MnFe4CoSi2 (Pmm2) by r2SCAN meta-GGA => E_form -0.23 eV atom⁻¹
Cu2Ga2Se3S (C2) by HSE06 hybrid DFT => E_form -0.66 eV atom⁻¹
chalcopyrite copper gallium sulfide by HSE06 hybrid DFT => E_form -0.73 eV atom⁻¹
Tl2SnO3 (Pnma) by r²SCAN+rVV10 => E_form -1.35 eV atom⁻¹